Formula  Space group  Method  Remark  top zone-centre optical mode [1/cm]
Ca$_2$SiGeO$_6$  Fm$\bar{3}$m  PBEsol  without LO-TO splitting  896